Computed values

1. amorphous Hf79Y21 oxynitride with 44% N: r²SCAN+rVV10 (remark: a learned potential made the glass) density 8.806 g/cm³, Young's modulus 149.083 GPa, mean coordination of the cations 5.794, mean bond length 2.168 Å, formation energy -2.816 eV/atom
2. a-Zr₆₂Ir₁₄Ni₁₄Hf₁₀ (at.%): r²SCAN (remark: a learned potential made the glass) density 9.094 g/cm³, mean coordination 12.387, mean bond length 3.052 Å, formation energy -0.337 eV/atom
3. melt-quenched amorphous Si₀.₇₃La₀.₂₇O₀.₉₇N₀.₆: a learned potential density 3.902 g/cm³, number density 73.642 atoms/nm³, mean coordination of the cations 4.851
4. melt-quenched amorphous Ta₂O₅–Y₂O₃–ZrO₂ (53.7 mol% Ta₂O₅, 31.5 mol% Y₂O₃, 14.8 mol% ZrO₂): r²SCAN+rVV10 (remark: a learned potential made the glass) density 7.09 g/cm³
5. a-Hf₇₀Cu₃₀: r²SCAN (remark: a learned potential made the glass) density 12.6 g/cm³
6. melt-quenched amorphous SnO₂–ZnO–SiO₂–In₂O₃ (55.8 mol% SnO₂, 23.2 mol% ZnO, 15.8 mol% SiO₂, 5.3 mol% In₂O₃): r²SCAN+rVV10 (remark: a learned potential made the glass) density 5.843 g/cm³, Young's modulus 108.608 GPa, mean coordination of the cations 5.265, mean bond length 2.011 Å, formation energy -1.913 eV/atom
7. melt-quenched amorphous Nb₂O₅–Ta₂O₅ (51 mol% Nb₂O₅, 49 mol% Ta₂O₅): r²SCAN+rVV10 (remark: a learned potential made the glass) density 5.735 g/cm³, Young's modulus 81.560 GPa, mean coordination of the cations 5.649, mean bond length 1.959 Å, formation energy -2.922 eV/atom
8. amorphous Si14Ga5Te72.1Se8.9: a learned potential density 4.956 g/cm³, number density 28.038 atoms/nm³, mean coordination 2.538